Calculated properties

AM05 run on Ag2AlF5 (Immm), (010) surface, 14.0 Å film finished: electron affinity = 5.4 eV
hybrid DFT (HSE06) run on (010) AgCu5 surface (Cmmm, orthorhombic), 5.5 Å film finished: calculated band gap = 0.0 eV
DFT (LDA) run on MgZnSSe (Pm, monoclinic) finished: volume = 22 Å³/atom
DFT (r2SCAN) run on Zr5Sb3Se (P63/mcm) finished: lattice constant a = 8.550 Å, lattice constant c = 6.125 Å
DFT (r2SCAN) run on V6Ga2CN (C2/m) finished: formation energy = -0.6 eV/atom
DFT (r2SCAN) run on Au3Ag7In2 (P2/m, monoclinic), Zn-for-In substitution (Zn(In)), 1 in 4 finished: substitution energy = 0.3 eV
DFT (r2SCAN) run on Na2BrCl (P4/mmm) (remark: doubtful: the differences between the cells may be largely numerical noise or rounding) finished: energy of mixing from NaCl and NaBr in the Fm-3m structure = 11.60 meV/atom
r2SCAN+rVV10 run on SrCaCoMoO6 (I-4, tetragonal) (remark: doubtful: it includes the strain energy of another functional's geometry) finished: formation energy = -2.6 eV/atom